First-principles data

| formula | system | theory | remark | result |
|---|---|---|---|---|
| Hf–O bond-breaking reaction between OH⁻ and Hf(OH)3-OSi(OH)3 (hafnium silicate in the cluster approximation) under aqueous conditions | 3 more waters included explicitly, 1 mol dm⁻³ etchant, proceeds by hydrolysis | LC-ωPBE-D3(BJ)/SMD//B3LYP-D4 | this method missed its lab check; the metal has fewer neighbors than in many solids, so may react far more easily than its film; the metal may hold too few waters; ωB97M-V's barriers on metals are below measured ones; forms with a further bridge, which can be much lower, were left out | ΔG‡(25 °C, largest rise from reactants or any earlier minimum) 52.6 kJ/mol; log10 of the Eyring rate constant per bond (s⁻¹) at 25 °C and 1 M etchant 3.6 |
| HF-assisted hydrolysis of the Si–N bond in the silicon nitride cluster model Si(NH2)3-NH2 in aqueous solution | microsolvated by 3 extra waters, 1 mol/L etchant, associative route | ωB97M-V/SMD//B3LYP-D4 | this method missed its lab check; ωB97M-V's Si-N barriers are far below those from measured etch rates | Δ‡G at 25 °C (greatest increase from the reactants or any preceding local minimum, counting those off the path) 60.3 kJ/mol; log10 of the Eyring rate constant per bond (s⁻¹) at 25 °C and 1 M etchant 2.2; log k2 (Eyring, per bond, k2 in M⁻¹ s⁻¹, 25 °C, infinite dilution) 9.4 |